Computed values

[PBEsol] AgBSe2 (space group I-42d), (110) surface, 4.0 Å film: calculated lowest direct band-gap energy E_dir = 2.247 eV
[r²SCAN] Pd6InSb (space group No. 187): compression modulus = 163 GPa
[r²SCAN-L] Lu3ScNb4Si4 (space group I4mm) (remark: doubtful: it includes the strain energy of another functional's geometry): ΔH_mix relative to ScNbSi (P4/nmm) and LuNbSi (P4/nmm) = 2.876 meV per atom
[HSEsol] Pd2AuAgSn4 (space group No. 164): density of electronic states g(E) within roughly 0.4 eV on either side of the Fermi level = 0.338 states/eV per atom
[TM] YRh2Sn (space group No. 139), (100)-oriented surface, film 6.7 angstroms in thickness (remark: doubtful: it includes the strain energy of another functional's geometry): surface energy = 1.59 J/m²
[MS0] Y2AuSi2, (100) slab, ca. 10 Å thick, in the ordered crystal's own setting: density of electronic states g(E) within roughly 0.2 eV on either side of the Fermi level = 0.440 states/eV per atom
[LDA] K2NiF4-type potassium tetrafluorocobaltate(II), (001)-oriented surface, film 19.6 angstroms in thickness: density of electronic states g(E) within roughly 0.2 eV on either side of the Fermi level = 0.642 states/eV per atom, spin polarization near E_F = -97.60 %, largest on-site spin moment = 2.629 μB
[PBEsol] InAl3As2Sb2 (space group No. 156), (11-20)-oriented surface, film 10.6 angstroms in thickness: electron affinity χ = 4.00 eV
[r²SCAN+D3(BJ)] RhPt2ZnO6 (space group No. 65), Se_O center (4-fold site), substituted fraction x = 1/18: density of electronic states g(E) within roughly 0.4 eV on either side of the Fermi level = 0.227 states/eV per atom, spin polarization near E_F = -4.23 %, total spin moment m_s of the cell = 0.640 μB, largest on-site spin moment = 0.654 μB
[TM] MgPd4Sb (space group No. 12), V_Pd (q = 0) center (next to 3 Mg, 7 Pd and 2 Sb), vs. pure elements, 36 atoms/cell (remark: doubtful: it includes the strain energy of another functional's geometry): formation energy = 1.08 eV
[N12] Ba2LuInSe5 (space group P21), neutral Lu-on-Ba antisite (site 2 of 2), 36-atom cell, from the pure elements (remark: doubtful: it includes the strain energy of another functional's geometry): formation energy = 2.00 eV
[SCAN+rVV10] NbPd (space group No. 123), (101)-oriented surface, film 6.9 angstroms in thickness: electron work function = 4.70 eV
[PBEsol] Si2Se, Bi substituting for Se in a sheet, 1 in 16 (remark: doubtful): electron work function = 4.63 eV
[LDA] Sn3Ge3Si10 (space group Cm), As substituting for Ge (site 1 of 3), 1 in 6 (remark: doubtful: it includes the strain energy of another functional's geometry): energy of substitution = 0.25 eV
[PBEsol] YRh2Zn3 (space group P6/mmm), neutral Rh vacancy, 36-atom cell: density of electronic states g(E) within roughly 0.4 eV on either side of the Fermi level = 0.601 states/eV per atom
[LDA] Sr6InAl (space group I4/mmm), (100) surface, 5.7 Å film (remark: doubtful: it includes the strain energy of another functional's geometry): surface energy = 0.63 J/m²